Q: What does optB88-vdW on rev-vdW-DF2 geometries give for an ordered monolayer of the thiol C8H18S (R-SH → RS* + H*, R = octyl, H* on a surface anion) on bare tetragonal SrTiO3(001), TiO2-ended (3.3 molecules per nm², 1 per cell) (remark: not checked against measurements)?
A: The grafting energy per molecule from the vapour onto the ungrafted surface (favourable when negative) is -1.93 eV.

Task: estimate the BEEF-vdW on rev-vdW-DF2 geometries result for an ordered monolayer of the amine C10H6F17N (R-NH2 → RNH2*, R = 1H,1H,2H,2H-perfluorodecyl) on bare Pt(111) (2.5 molecules per nm², 1 per cell) (remark: not checked against measurements).
Answer: grafting energy per molecule from the vapour onto the ungrafted surface (favourable when negative) -1.67 eV and surface work function prior to functionalisation 5.92 eV

Task: estimate the r2SCAN+rVV10 on rev-vdW-DF2 geometries result for an ordered monolayer of the sulfonic acid C6H6O3S (R-SO3H → RSO3* + H*, R = phenyl, H* on a surface anion) on bare monoclinic ZrO2(001) (3.73 molecules per nm², 1 per cell) (remark: not checked against measurements; the surface may rebuild to a lower form; includes a rearrangement of the surface).
Answer: grafting energy per molecule from the vapour onto the ungrafted surface (favourable when negative) -3.11 eV

Q: What does optB88-vdW on rev-vdW-DF2 geometries give for an ordered monolayer of the sulfonic acid C12H26O3S (R-SO3H → RSO3* + H*, R = dodecyl, H* on a surface anion) on uncoated AlN(101̄0) substrate (molecules packed at 3.24 per nm², 1 to a cell) (remark: not checked against measurements)?
A: The grafting energy per molecule from the vapour onto the ungrafted surface (favourable when negative) is -6.39 eV.